| Formula | Symmetry | Method | Result |
|---|---|---|---|
| MnCa₃N₃ | Cmcm | r2SCAN | mean Ca Bader volume 12.9 Å³; mean Mn Bader volume 15.5 Å³; mean N Bader volume 17.4 Å³ |
| C₁₂H₈Cl₂N₂O₂Os | Pc | r2SCAN+rVV10 | formation energy per atom -0.2 eV atom⁻¹ |
| La4GeBiSe2 | P2/m | r2SCAN+rVV10 | ρλ figure of merit along the worst transport axis 33.7 ×10⁻¹⁶ Ω m² |
| CoV2O6 | P21/c | r2SCAN+U | hole band mass in a direction inclined at 12° to [001] 4.6 m0; hole effective mass at 12° from the normal to the bc plane 7.0 m0; mh* (∥ b) 7.2 m0 |
| CuAt₂O₆ | P2₁ | r2SCAN+U | mean Cu Bader volume 9.4 Å³; mean At Bader volume 16.0 Å³; mean O Bader volume 14.1 Å³ |
| AuNa₂CsO₂ | Pnnm | r2SCAN | theoretical band gap Eg 2.3 eV |
| NbPdNiTe₃ | P2₁/m | r2SCAN+rVV10 | density of states at the Fermi level 0.44 per eV per atom |
| Ag2PbPuCl8 | P-1 | r2SCAN+U | distance between the nearest silver and chlorine atoms 2.60 Å; distance between the nearest plutonium and chlorine atoms 2.63 Å; distance between the nearest lead and chlorine atoms 2.79 Å |
| HfBa₂S₄ | P2₁/m | r2SCAN+rVV10 | mean Ba Bader volume 27.5 Å³; mean Hf Bader volume 14.3 Å³; mean S Bader volume 34.7 Å³ |
| RhTiHf | P4/mmm | r2SCAN | L* value 81; CIELAB a* (+ red, − green) 0.00; CIELAB b* 1; CIELAB chroma C* 1 |
| Mg4RhAu | C2/m | r2SCAN | orbital-resolved DOS at EF for Rh 4d (eV⁻¹ per Rh atom) 0.41; orbital-resolved DOS at EF for Au 5d (eV⁻¹ per Au atom) 0.052 |
| Zr8C5N3 | R-3m | r2SCAN | electric field gradient Vzz at N 0.36 ×10²¹ V/m²; η of the EFG at N 0.38; magnitude of the N quadrupole coupling constant 0.180 MHz; highest nuclear quadrupole resonance frequency of nitrogen 0.152 MHz |